Computed values

compound & symmetry & case & functional & remark & result \\
\hline
bixbyite indium sesquioxide & - & N$_{O}$-v$_{In}$ pair, In site in a shell of 6 O, mean radius 2.19 Å, charge states +3 and +2 with net moments of 1 μB and 0 μB respectively & r2SCAN & it has rearranged away from the named sites; one charge is never the lowest (negative U); the same atoms are lower as another defect; one charge would lose its carrier to a band; the host itself traps this carrier about as well; this method missed its lab check & (3+/2+) CTL above the VBM -0.33 eV; (3+/2+) CTL below the CBM 2.00 eV \\
hafnium zirconate & Pc, no. 7 & Y$_{Zr}$-H$_{i}$ pair, ordered alloy, ground-state structure in each charge state & HSE06 & not checked against measurements & (0/2−) CTL above the VBM 4.04 eV; rate of change with pressure of E$_T$ − E$_V$ for the (0/-2) level 4 meV/GPa; pressure coefficient of E$_C$ − ε(0/-2) 6 meV/GPa \\
tetragonal strontium titanium oxide & I4/mcm, no. 140 & Ru$_{Ti}$ center, μ$_{tot}$(q = -1) = 1 μB, μ$_{tot}$(q = -2) = 0 μB & HSE06 & depends on the cell's size; may include a distortion of the host itself & (−/2−) CTL above the VBM 2.74 eV; (−/2−) CTL below the CBM 0.62 eV \\
wurtzite GaN & P63mc & P on N's site next to a vacancy of Ga, net spin 1 μB at charge 0 and 0 μB at charge -1 & HISS & the same atoms are lower as another defect; it has rearranged away from the named sites; this method missed its lab check & (0/−) CTL above the VBM 3.70 eV; (0/−) CTL below the CBM 0.36 eV \\
4H-carborundum & - & substitutional Mg impurity at the Si site neighboring a substitutional vanadium impurity at the Si site, ground-state structure at each charge state q & r2SCAN & its two charges lie on unlike sites or axes; not checked against measurements & (0/−) CTL above the VBM 0.54 eV; rate of change with pressure of E$_T$ − E$_V$ for the (0/-1) level 1 meV/GPa; pressure coefficient of E$_C$ − ε(0/-1) 1 meV/GPa \\
ferroelectric lithium metaniobate & R3c, no. 161 & Cd$_{Li}$ center & HSE06 & the host's gap is unsure; this method missed its lab check & (+/0) CTL above the VBM 4.68 eV; (+/0) CTL below the CBM 0.45 eV \\
Pb2ZrTiO6 & R3m & Pd on Pb's site, on the 3a site with 9 O neighbours at a mean 2.77 Å & HSE06 & a lower state may be missing; less sure for a partly filled d or f shell; a charge may not be stable; the host's gap is unsure & (2+/+) CTL above the VBM 0.54 eV; (2+/+) CTL below the CBM 3.38 eV; (+/0) CTL above the VBM 0.58 eV; (+/0) CTL below the CBM 3.34 eV \\
rhombohedral lanthanum aluminum oxide & - & Ca$_{La}$-Mg$_{Al}$ pair, ground-state structure at each charge state q & DD-r2SCAN & the pair may not be bound; not checked against measurements & (0/2−) CTL above the VBM 1.02 eV \\
interstitial O in amorphous In-Ga-Zn-O with an In:Ga:Zn atomic ratio of 4:1:1 & - & site hosting a peroxo group at defect charge 0, one O bound to two In (2.15, 2.37 Å) and the other to three In (2.15, 2.28, 2.38 Å) & r2SCAN & a learned potential made the glass; not checked against measurements, and a related check on crystals missed; one site in one model; includes a lasting rearrangement of the glass & (0/2−) CTL above the VBM 0.51 eV \\
interstitial Ga in amorphous Ga$_2$O$_3$ & - & energetically preferred site of each cell, arithmetic mean over cells & PBEsol on r2SCAN geometries & not checked against measurements; a learned potential made the glass; charge or spin leaves the guest in some cells; a charge between them is left out, as it didn't stay on the guest & (3+/+) CTL above the VBM 1.54 eV \\
cubic boron monoarsenide & - & Pt$_{B}$ center & DD-RSH-CAM & spin-orbit coupling matters here, and is left out; less sure for a partly filled d or f shell & (+/0) CTL above the VBM 0.61 eV; (+/0) CTL below the CBM 1.19 eV; (0/−) CTL above the VBM 1.23 eV; (0/−) CTL below the CBM 0.57 eV \\
aluminium nitride & - & Pd$_{Al}$ center, μ$_{tot}$(q = 0) = 3 μB, μ$_{tot}$(q = -1) = 2 μB & DD-r2SCAN & - & (0/−) CTL above the VBM 2.96 eV; (0/−) CTL below the CBM 3.69 eV \\